{"compound": "β-phase Si₃N₄(0001) covered by 6.0 OH and 6.0 NH per nm²", "system": "reaction O-H* + MoO2Cl2 → O-MoO2Cl* + HCl at a full inhibitor layer of bis(dimethylamino)dimethylsilane (bound by SiMe2(NMe2)2 + H* → SiC4H12N* + C2H7N; 2.0 per nm²), lateral cell area: 1.50 nm²", "method": "r²SCAN+rVV10", "remark": "not checked against measurements; the slab has a lower form", "energy of the adsorbed products relative to the separated reactants [eV]": 0.33, "overall reaction energy, separated reactants to separated products [eV]": 0.61}
{"compound": "reaction Al(acac)(CH3)2* → Al(CH3)2* + acac* on Ru(0001)", "system": "acac: acetylacetonate", "method": "r²SCAN+rVV10//rev-vdW-DF2", "remark": "this method puts whole depositions too far uphill; a pose with a barely broken bond is lower", "reaction energy at infinite separation of the adsorbed species [eV]": 0.75}
{"compound": "reaction Al(Me-amd)(CH3)2* → Al(CH3)2* + Me-amd* on Cu(111)", "system": "Me-amd: N,N'-dimethylacetamidinate", "method": "RPBE//rev-vdW-DF2", "remark": "this method puts whole depositions too far uphill", "reaction energy at infinite separation of the adsorbed species [eV]": 0.21}
{"compound": "CH₂NH₂(ads) → CHNH₂(ads) + H(ads) on RhAl(110) with mixed Al/Rh termination", "method": "r²SCAN+rVV10//rev-vdW-DF2", "remark": "not checked against measurements", "reaction energy at infinite separation of the adsorbed species [eV]": 0.00}
{"compound": "pristine (100) surface of TiN", "system": "reaction [C5H7O2]* + Zr(NMe2)4 → NMe2* + [C5H7O2]Zr(NMe2)3* (Zr(NMe2)4 = tetrakis(dimethylamido)zirconium) at a full inhibitor layer of acetylacetone (enol) (bound by Hacac → C5H7O2* + ½ H2; 3.4 per nm²), less one molecule per cell,, lateral cell area: 1.78 nm²", "method": "rev-vdW-DF2//r²SCAN+rVV10", "remark": "not checked against measurements; other bonds change too", "energy of the adsorbed products relative to the separated reactants [eV]": 0.11}
{"compound": "Si(100)-(2×1):H with one H per dimer atom", "system": "reaction HfCp(OMe)3 → Hf(C5H5)(OMe)2* + OMe* (opening one of the surface's Si-Si bonds; HfCp(OMe)3 = (cyclopentadienyl)trimethoxohafnium), lateral cell area: 1.18 nm²", "method": "ωB97M-V//r²SCAN+rVV10", "remark": "not checked against measurements", "energy of the adsorbed products relative to the separated reactants [eV]": 0.87}
{"compound": "amorphous SiO2 with 4.1 OH per nm²", "system": "reaction O-H* + ZrCp(NMe2)3 → O-Zr(NMe2)3* + CpH (ZrCp(NMe2)3 = (cyclopentadienyl)tris(dimethylamido)zirconium), 1.45 nm² cell", "method": "r²SCAN+rVV10", "remark": "not checked against measurements; includes a surface proton's move; one patch of a glass that a learned potential made; the slab has a lower form", "energy of the adsorbed products relative to the separated reactants [eV]": -1.06, "overall reaction energy, separated reactants to separated products [eV]": -0.65, "E_des of the gaseous product [eV]": 0.41}
{"compound": "the reaction CH4* → CH3* + H* on Mo(110) precovered with 5.3 CH3 per nm²", "system": "1.12 nm² cell", "method": "RPBE//rev-vdW-DF2", "remark": "not checked against measurements", "reaction energy at infinite separation of the adsorbed species [eV]": 0.49}